We ran SevenNet-l3i5 (machine-learned potential) on SrRuIrS6 in P312, no. 149 and found that its VRH shear modulus G is 22.89 GPa, its E_Hill is 63.56 GPa, its elastic stiffness constant C11 is 133.5 GPa, its elastic stiffness constant C12 is 102.6 GPa, its elastic stiffness constant C13 is 60.43 GPa and its elastic stiffness constant C33 is 142.9 GPa. When AuCu4Sn in F-43m, no. 216 is calculated with PET-MAD-S 1.6 (machine-learned potential), the VRH shear modulus G is 36.44 GPa, the E_Hill is 98.87 GPa, the elastic stiffness constant C11 is 155.5 GPa, the elastic stiffness constant C12 is 94.56 GPa, the elastic stiffness constant C44 is 41.09 GPa and the Poisson's ratio (Voigt–Reuss–Hill average) is 0.356. We ran PET-OMat-S (machine-learned potential) on Mg2Cd5STe6 in R3m, no. 160 and found that its VRH shear modulus G is 12.95 GPa, its E_Hill is 34.69 GPa, its elastic stiffness constant C11 is 56.02 GPa, its elastic stiffness constant C12 is 27.21 GPa, its elastic stiffness constant C13 is 23.39 GPa and its elastic stiffness constant C33 is 63.97 GPa. We ran DFT (PBEsol) on MgCd3S2Te2 in Cm, no. 8 and found that its VRH shear modulus G is 15.29 GPa, its E_Hill is 41.47 GPa, its Poisson's ratio (Voigt–Reuss–Hill average) is 0.356, its longitudinal acoustic velocity (polycrystalline average) is 3.716 km/s and its transverse wave speed c_T in a polycrystalline solid is 1.756 km/s. When Ga2AlIn4P7 in Imm2, no. 44 is calculated with PET-OMat-S (machine-learned potential), the VRH shear modulus G is 37.51 GPa, the E_Hill is 94.56 GPa, the largest normal-mode wavenumber at the simulation cell's Brillouin-zone center is 417.8 cm^-1, the energy relative to the composition-weighted average of Ga2Al5P7 and Ga2In5P7 in their Imm2 forms is -2.565 meV atom⁻¹, the Poisson's ratio (Voigt–Reuss–Hill average) is 0.260 and the Vickers hardness (empirical model) is 5.665 GPa. When Zr6CoSe2 in P-62m, no. 189 is calculated with MACE-MPA-0 (machine-learned potential), the VRH shear modulus G is 55.01 GPa, the E_Hill is 146.3 GPa, the elastic stiffness constant C11 is 200.0 GPa, the elastic stiffness constant C12 is 108.7 GPa, the elastic stiffness constant C13 is 111.4 GPa and the elastic stiffness constant C33 is 226.6 GPa. When CaAu2In in Fm-3m, no. 225 is calculated with PET-OMAD-S (machine-learned potential), the VRH shear modulus G is 19.90 GPa, the E_Hill is 54.75 GPa, the elastic stiffness constant C11 is 88.79 GPa, the elastic stiffness constant C12 is 65.86 GPa, the elastic stiffness constant C44 is 28.78 GPa and the Poisson's ratio (Voigt–Reuss–Hill average) is 0.376. When YRuCu in Imma, no. 74 is calculated with PET-OMat-S (machine-learned potential), the VRH shear modulus G is 40.64 GPa, the E_Hill is 109.8 GPa, the Poisson's ratio (Voigt–Reuss–Hill average) is 0.351, the longitudinal acoustic velocity (polycrystalline average) is 4.663 km/s, the transverse wave speed c_T in a polycrystalline solid is 2.233 km/s and the Θ_D (elastic) is 289.5 K. We ran SevenNet-l3i5 (machine-learned potential) on Cs2SrMgBi2 in P-4m2 and found that its VRH shear modulus G is 2.88 GPa, its E_Hill is 7.89 GPa, its elastic stiffness constant C11 is 17.97 GPa, its elastic stiffness constant C12 is 7.77 GPa, its elastic stiffness constant C13 is 7.02 GPa and its elastic stiffness constant C33 is 12.74 GPa. When CrFe2ZnN in P4/mmm is calculated with MACE-MPA-0 (machine-learned potential), the VRH shear modulus G is 78.01 GPa, the E_Hill is 198.4 GPa, the elastic stiffness constant C11 is 263.5 GPa, the elastic stiffness constant C12 is 98.17 GPa, the elastic stiffness constant C13 is 85.82 GPa and the elastic stiffness constant C33 is 240.1 GPa. We ran SevenNet-l3i5 (machine-learned potential) on K2ScInI4Br2 in P-1, no. 2 and found that its VRH shear modulus G is 4.09 GPa, its E_Hill is 10.83 GPa, its Poisson's ratio (Voigt–Reuss–Hill average) is 0.325, its longitudinal acoustic velocity (polycrystalline average) is 2.122 km/s, its transverse wave speed c_T in a polycrystalline solid is 1.081 km/s and its Θ_D (elastic) is 102.9 K. When LaRuBiO6 in P312 is calculated with MACE-MPA-0 (machine-learned potential), the VRH shear modulus G is 33.30 GPa, the E_Hill is 90.49 GPa, the elastic stiffness constant C11 is 170.4 GPa, the elastic stiffness constant C12 is 108.0 GPa, the elastic stiffness constant C13 is 78.85 GPa and the elastic stiffness constant C33 is 119.7 GPa. We ran SevenNet-l3i5 (machine-learned potential) on NbRhCo2 in P4/mmm, no. 123 and found that its VRH shear modulus G is 55.21 GPa, its E_Hill is 152.1 GPa, its elastic stiffness constant C11 is 292.1 GPa, its elastic stiffness constant C12 is 179.2 GPa, its elastic stiffness constant C13 is 175.4 GPa and its elastic stiffness constant C33 is 234.1 GPa. When HfAgNiCu in Pmmm, no. 47 is calculated with PET-OMat-S (machine-learned potential), the VRH shear modulus G is 29.83 GPa, the E_Hill is 83.04 GPa, the Poisson's ratio (Voigt–Reuss–Hill average) is 0.392, the longitudinal acoustic velocity (polycrystalline average) is 3.901 km/s, the transverse wave speed c_T in a polycrystalline solid is 1.643 km/s and the Θ_D (elastic) is 222.6 K. We ran MACE-MPA-0 (machine-learned potential) on Lu6As2PSb3 in C2/m, no. 12 and found that its VRH shear modulus G is 43.30 GPa, its E_Hill is 108.0 GPa, its Poisson's ratio (Voigt–Reuss–Hill average) is 0.247, its longitudinal acoustic velocity (polycrystalline average) is 3.829 km/s, its transverse wave speed c_T in a polycrystalline solid is 2.220 km/s and its Θ_D (elastic) is 250.4 K. We ran PET-OMAD-S (machine-learned potential) on NbAl2C2 in R-3m, no. 166 and found that its VRH shear modulus G is 78.24 GPa, its E_Hill is 201.3 GPa, its elastic stiffness constant C11 is 359.9 GPa, its elastic stiffness constant C12 is 94.02 GPa, its elastic stiffness constant C13 is 70.65 GPa and its elastic stiffness constant C33 is 248.7 GPa. We ran PET-OMat-S (machine-learned potential) on LaIn2BiTeS3 in Pm, no. 6 and found that its VRH shear modulus G is 13.26 GPa, its E_Hill is 33.98 GPa, its largest normal-mode wavenumber at the simulation cell's Brillouin-zone center is 235.2 cm^-1, its energy relative to the composition-weighted average of LaIn2BiTe4 and LaIn2BiS4 in their P2/m forms is -7.657 meV atom⁻¹, its Poisson's ratio (Voigt–Reuss–Hill average) is 0.281 and its longitudinal acoustic velocity (polycrystalline average) is 2.838 km/s. We ran GFN1-xTB (tight binding) on InGa4PAs4 in R3m, no. 160 and found that its VRH shear modulus G is 26.96 GPa, its E_Hill is 70.42 GPa, its elastic stiffness constant C11 is 99.75 GPa, its elastic stiffness constant C12 is 41.69 GPa, its elastic stiffness constant C13 is 36.45 GPa and its elastic stiffness constant C33 is 117.0 GPa. When BaRhGeSi2 in I4mm, no. 107 is calculated with PET-OMat-S (machine-learned potential), the VRH shear modulus G is 29.15 GPa, the E_Hill is 77.85 GPa, the elastic stiffness constant C11 is 96.82 GPa, the elastic stiffness constant C12 is 78.09 GPa, the elastic stiffness constant C13 is 61.76 GPa and the elastic stiffness constant C33 is 111.5 GPa. When copper indium sulfide (CuInS2) in R3m, no. 160 is calculated with PET-OMAD-S (machine-learned potential), the VRH shear modulus G is 21.08 GPa, the E_Hill is 57.20 GPa, the energy per atom referenced to the I-42d structure is 58.88 meV atom⁻¹, the Poisson's ratio (Voigt–Reuss–Hill average) is 0.357, the longitudinal acoustic velocity (polycrystalline average) is 4.411 km/s and the transverse wave speed c_T in a polycrystalline solid is 2.081 km/s. We ran DFT (PBEsol) on Hg3ZnSe2Te2 in Pmm2, no. 25 and found that its VRH shear modulus G is 15.76 GPa, its E_Hill is 42.63 GPa, its Poisson's ratio (Voigt–Reuss–Hill average) is 0.352, its longitudinal acoustic velocity (polycrystalline average) is 3.034 km/s, its transverse wave speed c_T in a polycrystalline solid is 1.448 km/s and its Θ_D (elastic) is 156.3 K. When NaLi2H3I2ClBr3 in P1 is calculated with DFT (PBEsol), the VRH shear modulus G is 3.39 GPa, the E_Hill is 9.11 GPa, the largest normal-mode wavenumber at the simulation cell's Brillouin-zone center is 2329 cm^-1, the Poisson's ratio (Voigt–Reuss–Hill average) is 0.343, the longitudinal acoustic velocity (polycrystalline average) is 2.188 km/s and the transverse wave speed c_T in a polycrystalline solid is 1.069 km/s. When Nb3Ni in Pm-3n, no. 223 is calculated with PET-OMat-S (machine-learned potential), the VRH shear modulus G is 74.73 GPa, the E_Hill is 196.2 GPa, the elastic stiffness constant C11 is 333.7 GPa, the elastic stiffness constant C12 is 95.38 GPa, the elastic stiffness constant C44 is 54.18 GPa and the Poisson's ratio (Voigt–Reuss–Hill average) is 0.313. When TiRh5 in Cmmm, no. 65 is calculated with PET-MAD-S 1.6 (machine-learned potential), the VRH shear modulus G is 123.9 GPa, the E_Hill is 312.2 GPa, the Poisson's ratio (Voigt–Reuss–Hill average) is 0.260, the longitudinal acoustic velocity (polycrystalline average) is 5.854 km/s, the transverse wave speed c_T in a polycrystalline solid is 3.333 km/s and the Θ_D (elastic) is 458.1 K. We ran rVV10 on zinc metastannate (ZnSnO3) in C2/m, no. 12 and found that its VRH shear modulus G is 35.81 GPa, its E_Hill is 89.21 GPa and its Poisson's ratio (Voigt–Reuss–Hill average) is 0.245. When Mg2AlGaAs2O2 in Pc is calculated with MACE-MPA-0 (machine-learned potential), the VRH shear modulus G is 25.47 GPa, the E_Hill is 68.31 GPa, the largest normal-mode wavenumber at the simulation cell's Brillouin-zone center is 544.2 cm^-1, the energy relative to the composition-weighted average of MgGaAsO and MgAlAsO in their Pca21 forms is 1.003 meV atom⁻¹, the Poisson's ratio (Voigt–Reuss–Hill average) is 0.341 and the longitudinal acoustic velocity (polycrystalline average) is 5.189 km/s. When BaSrCdF6 in Imm2, no. 44 is calculated with DFT (PBEsol), the VRH shear modulus G is 14.53 GPa, the E_Hill is 41.01 GPa, the Poisson's ratio (Voigt–Reuss–Hill average) is 0.411, the longitudinal acoustic velocity (polycrystalline average) is 4.298 km/s and the transverse wave speed c_T in a polycrystalline solid is 1.668 km/s. We ran MACE-MPA-0+D3(BJ) (machine-learned potential) on MgCdZn2Se2S2 in C2, no. 5 and found that its VRH shear modulus G is 21.02 GPa, its E_Hill is 56.57 GPa, its largest normal-mode wavenumber at the simulation cell's Brillouin-zone center is 343.7 cm^-1, its energy relative to the composition-weighted average of MgCdZn2Se4 and MgCdZn2S4 in their I-42m forms is 5.545 meV atom⁻¹, its Poisson's ratio (Voigt–Reuss–Hill average) is 0.345 and its longitudinal acoustic velocity (polycrystalline average) is 4.510 km/s. We ran PET-OMat-S (machine-learned potential) on Sc4Al3 in P6/mmm, no. 191 and found that its VRH shear modulus G is 35.37 GPa, its E_Hill is 89.77 GPa, its elastic stiffness constant C11 is 134.1 GPa, its elastic stiffness constant C12 is 54.46 GPa, its elastic stiffness constant C13 is 35.27 GPa and its elastic stiffness constant C33 is 85.46 GPa. When LaSc3O6 in R-3, no. 148 is calculated with PET-OMat-S (machine-learned potential), the VRH shear modulus G is 61.78 GPa, the E_Hill is 159.5 GPa, the elastic stiffness constant C11 is 265.0 GPa, the elastic stiffness constant C12 is 118.9 GPa, the elastic stiffness constant C13 is 61.99 GPa and the elastic stiffness constant C33 is 173.1 GPa. We ran PET-OMAD-S (machine-learned potential) on TaNb2AsSb2 in Imm2 and found that its VRH shear modulus G is 67.81 GPa, its E_Hill is 176.1 GPa, its Poisson's ratio (Voigt–Reuss–Hill average) is 0.298, its longitudinal acoustic velocity (polycrystalline average) is 4.939 km/s, its transverse wave speed c_T in a polycrystalline solid is 2.648 km/s and its Θ_D (elastic) is 326.5 K. We ran MACE-MPA-0 (machine-learned potential) on In3YSb2S6 in Cm, no. 8 and found that its VRH shear modulus G is 15.90 GPa, its E_Hill is 41.10 GPa, its Poisson's ratio (Voigt–Reuss–Hill average) is 0.292, its longitudinal acoustic velocity (polycrystalline average) is 3.448 km/s, its transverse wave speed c_T in a polycrystalline solid is 1.868 km/s and its Θ_D (elastic) is 208.4 K.